DFT results

Task: estimate the r2SCAN+rVV10 result for a surface Ti atom (bonded to 2 H and 9 Ti, and to 2 C of the adsorbate; 0.5 Å above the adsorbate-free surface's top heavy atom) beside reacted SiMe3(NHSiMe3) (split into C6H12NSi2 (on Ti) and 7 × H (on Ti)) on bare Ti(0001) (coverage 0.84 per nm²) (remark: other products may be lower).
Answer: length of the shortest titanium–hydrogen bond 1.93 Å, maximum bond distance r_max(Ti–H) 1.95 Å, shortest Ti-Ti bond distance 2.84 Å, longest Ti-Ti bond distance 3.25 Å, min. Ti-C bond length (C in adsorbate) 2.13 Å and length of the longest titanium–carbon bond to the adsorbed species 2.14 Å